Calculated properties

[DFT-r2SCAN] Ti3Mo3Al2C4 (#156): density of states within about 0.4 eV of the Fermi level = 0.406 states/eV per atom
[AM05] Hf6ZrC7 (#166), Sc_Hf (site 2 of 3), doped with 5.56% scandium: density of states within about 0.4 eV of the Fermi level = 0.162 states/eV per atom